PBEsol run on Ti₂Ta₂Pt₄Al₅Cu₃ (Fmm2, no. 42) (remark: doubtful: the cell and its end members may not have kept one structure) finished: energy relative to the composition-weighted average of TiTaPt₂Al₄ and TiTaPt₂Cu₄ in their Pmm2 forms = -13.91 meV/atom